Simulation summary

r2SCAN+rVV10 run on TMS-functionalized α-cristobalite SiO2(101) with 2.4 O-TMS and 2.4 OH per nm², C atom (in C4F6; bonded to 2 C and F) of reacted hexafluorobutadiene (turned into C5H3F6 (with CH3 from the slab, on Si)), coverage 0.61 × 10¹⁴ cm⁻² (remark: one of several forms of this termination; other products may be lower) finished: shortest bond length C-C = 1.33 Å, longest bond length C-C = 1.49 Å, bond length C-F = 1.35 Å, height above the adsorbate-free surface's top heavy atom = 0.1 Å
r2SCAN+rVV10 run on pristine NiSi(010) in the Pnma setting with b as the smallest lattice parameter, C atom (bonded to 2 C and O, and to Ni of the surface) of intact adsorbed hexafluoroacetylacetone (enol), coverage 0.89 × 10¹⁴ cm⁻² (remark: the thin slab distorts; the surface is metastable, as it has a lower form) finished: shortest bond length C-C = 1.41 Å, longest bond length C-C = 1.51 Å, bond length C-O = 1.43 Å, bond length C-Ni (to the surface) = 2.01 Å, height above the adsorbate-free surface's top heavy atom = 2.0 Å
r2SCAN+rVV10 run on clean amorphous InGaZnO4, C atom (bonded to 4 C) of intact adsorbed dicobalt hexacarbonyl tert-butylacetylene, coverage 0.86 × 10¹⁴ cm⁻² (remark: one small patch, and a learned potential made the glass) finished: shortest bond length C-C = 1.50 Å, longest bond length C-C = 1.54 Å, height above the adsorbate-free surface's top heavy atom = 2.6 Å
r2SCAN+rVV10 run on Ir(111), with a quarter layer of O in fcc hollows (2×2), C atom (bonded to 3 C and Pt) of intact adsorbed Pt(MeCp)Me3, coverage 0.98 per nm² finished: shortest bond length C-C = 1.40 Å, longest bond length C-C = 1.48 Å, bond length C-Pt = 2.37 Å, height above the adsorbate-free surface's top heavy atom = 2.4 Å
r2SCAN+rVV10 run on clean (110)-oriented RuAl surface, C atom (bonded to 2 C and 2 Co) of intact adsorbed dicobalt hexacarbonyl tert-butylacetylene, coverage 1.00 × 10¹⁴ cm⁻² (remark: at best metastable, as a reacted form is lower) finished: shortest bond length C-C = 1.33 Å, longest bond length C-C = 1.52 Å, shortest bond length C-Co = 1.97 Å, longest bond length C-Co = 2.05 Å, height above the adsorbate-free surface's top heavy atom = 3.9 Å
r2SCAN+rVV10 run on uncovered (110) face of tungsten, C atom (bonded to 3 C and Ru) of intact adsorbed Ru(EtCp)2, coverage 0.88 × 10¹⁴ cm⁻² (remark: partly dissociated, with a bond stretched by over 18%) finished: shortest bond length C-C = 1.43 Å, longest bond length C-C = 1.50 Å, bond length C-Ru = 2.23 Å, height above the adsorbate-free surface's top heavy atom = 3.6 Å
r2SCAN+rVV10 run on (2×2)-O_hcp/Ru(0001) at θ_O = 0.25, C atom (in C8H10O2Ru; bonded to 3 C and Ru; one of 2 alike) of the adsorbed product of the step Ru(dmbd)(CO)3 → Ru(dmbd)(CO)2* + CO* (dmbd = 2,3-dimethylbutadiene), coverage 0.99 × 10¹⁴ cm⁻² (remark: the product may have lower forms) finished: shortest bond length C-C = 1.42 Å, longest bond length C-C = 1.50 Å, bond length C-Ru = 2.21 Å, height above the adsorbate-free surface's top heavy atom = 3.3 Å
r2SCAN+rVV10 run on bare Mo(110), C atom (bonded to 3 C and Ru; one of 2 alike) of intact adsorbed Ru(EtCp)2, coverage 0.89 per nm² (remark: partly dissociated, with a bond stretched by over 18%) finished: shortest bond length C-C = 1.43 Å, longest bond length C-C = 1.50 Å, bond length C-Ru = 2.25 Å, height above the adsorbate-free surface's top heavy atom = 3.1 Å
r2SCAN+rVV10 run on gaseous bis(ethylcyclopentadienyl)magnesium (Mg(EtCp)2), C atom (bonded to 3 C and Mg; one of 2 alike), in the isolated-molecule limit finished: shortest bond length C-C = 1.42 Å, longest bond length C-C = 1.50 Å, bond length C-Mg = 2.33 Å
r2SCAN+rVV10 run on Si(100)-(2×1), with one OH and one H on each dimer, and every OH on the same side of the row, C atom (in C5H8O2; bonded to 2 C and O) of reacted acetylacetone (enol) (inserted into a surface Si-Si bond), coverage 0.85 per nm² (remark: other products may be lower) finished: shortest bond length C-C = 1.34 Å, longest bond length C-C = 1.49 Å, bond length C-O = 1.37 Å, height above the adsorbate-free surface's top heavy atom = 1.6 Å